DFT results

Formula	Space group	System	Theory	Remark	Result
C14 NbCo2	P63/mmc	Ta substituting for Nb, 1 in 12	r2SCAN+rVV10	-	density of states within about 0.4 eV of the Fermi energy 1.144 states/eV per atom; spin polarisation of the electronic states near the Fermi level -19.73 %; total magnetization of the cell 45.42 μ_B; largest on-site spin moment 1.804 μ_B
SrCaZn2Si2	P-3m1	-	PBEsol	-	enthalpy of formation -0.5 eV per atom
RbCdIrCl6	P312, #149	(11-20) face, 6.5-Å-thick slab	MACE-MPA-0+D3(BJ) (machine-learned potential)	-	surface formation energy 0.4 J m-2
cesium hexachlorocerate(IV) (Cs2CeCl6)	P-3m1, #164	(0001) face, 12.0-Å-thick slab	SCAN	doubtful: it includes the strain energy of another functional's geometry	surface formation energy 0.1 J m-2